Calculated properties

amorphous SiO2 with 4.1 OH per nm², band of the antisymmetric deformation of CH3 bonded to C (3 modes per cell) at the reacting site before the step O-H* + (O)2Hf(NEtMe)2* → (O)3Hf(NEtMe)* + HNEtMe (earlier: Hf(NEtMe)4 binds at O-H and loses NEtMe as HNEtMe, then the grafted group loses NEtMe as HNEtMe to another O-H), 1.5 nm² cell | PBEsol (remark: not checked against measurements; one small patch, and a learned potential made the glass) | infrared intensity (per cell, field normal to the surface) 2.1 km/mol